reaction RuO4(g) + 8/3 NH3(g) → Ru(s) + 4/3 N2(g) + 4 H2O(g); ωB97M(2) with measured sublimation enthalpies (remark: the same calculation in ωB97M-V missed its lab check); 298 K reaction enthalpy -5.94 eV
SiH3N(C(CH3)(NCH(CH3)2))(CH(CH3)2) on the Ni/Si-terminated NiSi(111) surface; detailed balance with unit sticking on r2SCAN+rVV10//rev-vdW-DF2 (remark: the same calculation in rev-vdW-DF2 missed its lab check on binding energies); log10 k_des(200 °C) in s⁻¹ 3.9; log10 k_des(300 °C) in s⁻¹ 6.7; log10 k_des(400 °C) in s⁻¹ 8.5
wurtzite AlN with Ca on 8.33% of the cation sites and V on 4.17% of the cation sites, stress-free, one quasi-random Al42Ca4V2N48 cell; r2SCAN meta-GGA (remark: the same calculation in r2SCAN+rVV10 missed its lab check); electromechanical coupling factor kt² 7.5 %
InGaZnO4 in the amorphous phase, In atom (bonded to 6 O; 3.44 Å from the defect) at interstitial H (charge +1; as a hydroxyl; nearest metals In at 2.5 Å, Ga at 2.6 Å, Ga at 2.7 Å, Zn at 2.7 Å and In at 3.0 Å); HSE06 on r2SCAN geometries (remark: such values missed their lab check, which had only other elements; a learned potential made the glass); ¹¹⁵In quadrupolar coupling constant C_Q 171 MHz